Q: What does DFT-r2SCAN give for W4Ir5Zn (101) (P4/mmm) (11.0 Å slab)?
A: The average nearest-neighbour interatomic distance is 2.640 Å, the film thickness measured between the outermost atomic centers is 10.28 Å and the minimum interatomic distance is 2.574 Å.

Q: What does r2SCAN+D3(BJ) give for a two-dimensional crystal of WReSSe3 (Pmn2_1) (N = 2 layers)?
A: The average nearest-neighbour interatomic distance is 2.459 Å, the geometric thickness (center to center of the outermost atoms) is 9.875 Å and the average layer spacing d_avg is 6.499 Å.